Within PBEsol, In3Ga2As5 [R3m] is found to have a V/N of 26 Å3/atom.
Within r²SCAN, cubic Co3NiSi8 [#221] is found to have a N(E) within ~0.4 eV of E_F of 0.277 states/eV per atom.
Within PBE, YCo4B4 [P42/nmc] is found to have a largest atomic spin magnetic moment of 0.000 μ_B.
Within optB88-vdW, YPbSbI2 [P-6m2] is found to have a CBM effective mass of 0.29 m_e.
hexagonal InTe [#187] was studied in PET-OMat-S+D3(BJ) (machine-learned potential) (remark: without LO-TO splitting), where its top zone-centre optical mode equals 201 cm^-1.
Within PW91, NbAl2 [I4/mmm] (at 9 GPa) is found to have a theoretical E_g of 0.0 eV.
Within PBEsol, cubic GeHfO4 [#216] is found to have a G_H of 17.95 GPa, a VRH Young's modulus of 50.87 GPa, a C11 of 117.6 GPa, a C12 of 94.36 GPa, a C44 of 24.01 GPa and a Poisson's ratio (Voigt–Reuss–Hill average) of 0.417.
Within rev-vdW-DF2, tetragonal CdO4Pb2Zn [#99] is found to have a V/N of 16 Å3/atom.
Within PBE, trigonal Ga3P2Sb [#156] (remark: doubtful) is found to have a N(E) within ~0.2 eV of E_F of 0.036 states/eV per atom.
tetragonal CeGa2SbTi2 [#99] (external pressure of 1 GPa) was studied in PBE, where its near-E_F spin polarization equals 44.64 % and its largest atomic spin magnetic moment equals 0.708 μ_B.
orthorhombic NbO4Ru [#65] (keeping the TaNbO4 lattice) was studied in PBE, where its theoretical E_g equals 0.0 eV.
orthorhombic Co3RhRu4 [#25] ((001) in-plane biaxial strain of +2%, no out-of-plane cell relaxation) was studied in PBEsol, where its mean NN distance equals 2.576 angstrom, its min. Co–1NN distance equals 2.550 angstrom and its largest Co–ligand distance in the first coordination shell equals 2.688 angstrom.